Fe3PtCo2 (Cmmm) by MACE-MPA-0 (machine-learned potential) (remark: doubtful: it relaxed to a cell whose proportions differ from the given one's by over 8%) => Hill-averaged shear modulus G_H 54.07 GPa, modulus of elasticity (Hill average) 147.6 GPa, isotropic Poisson ratio (VRH) 0.365, speed of sound (longitudinal, polycrystalline) 4.888 km/s, isotropic aggregate V_S 2.255 km/s, θ_D from the mean sound velocity 325.9 K
Au2InPdSb2 (R3m, no. 160) by PBEsol => average DOS within approximately ±0.2 eV of the Fermi level 0.488 states/eV per atom